First-principles data

| Crystal | Space group | Case | Theory | Remark | Lowest stable defect charge state [e] |
|---|---|---|---|---|---|
| rhombohedral Bi₂Se₃ | - | Au interstitial | HSE06 | a lower state may be missing; a further charge may be stable; this method missed its lab check | 0.00 |
| α-GeSe | Pnma | Sc on Ge's site | DD-RSH-CAM | a charge may not be stable; this method missed its lab check | -1 |
| tetragonal BaTiO3 | P4mm | Ir on Ti's site | HSE06 | the perfect host is probably unstable at 0 K | -1 |
| Ga3AlP4 | P-43m | Hf on Al's site, an ordered alloy | DD-RSH-CAM | a charge may not be stable; this method missed its lab check | -1 |
| 1T-HfS₂ | - | Fe interstitial | r²SCAN+rVV10 with HSE06 band edges | a lower state may be missing; a further charge may be stable | 0.00 |
| cubic Y₂O₃ | Ia3̄, No. 206 | Fe replacing Y, on the 8a site with 6 O neighbours at a mean 2.28 Å | r²SCAN with HSE06 band edges | the carriers may be the host's own; a charge may not be stable; this method missed its lab check | -2 |
| zinc-blende BP | - | Pd replacing B | r²SCAN with HSE06 band edges | - | -1 |
| B1 PbSe | - | C interstitial | r²SCAN+rVV10 with HSE06 band edges | a lower state may be missing; a further charge may be stable; this method missed its lab check | -1 |
| Zn4SeS3 | P-43m | Cl on Se's site, an ordered alloy | DD-RSH-CAM | a charge may not be stable; this method missed its lab check | -1 |
| zinc-blende ZnS | - | W replacing Zn | DD-RSH-CAM | - | -1 |
| GeAsSe | Pnna | interstitial Mn | r²SCAN+rVV10 with HSE06 band edges | a lower state may be missing; a charge may not be stable | -3 |
| Si2CN4 | Aea2 | vanadium (V, which isn't a vacancy) on C's site | r²SCAN with HSE06 band edges | the carriers may be the host's own; a charge may not be stable; this method missed its lab check | -3 |